DFT results

I41/amd Sn(100) on P-31m Ta2N(11-2-1) by r2SCAN+rVV10 => interfacial work of separation 2.38 J/m^2, minimum distance across the interface d_min 2.77 Å, ΔΦ (Sn relative to Ta₂N) -0.268 eV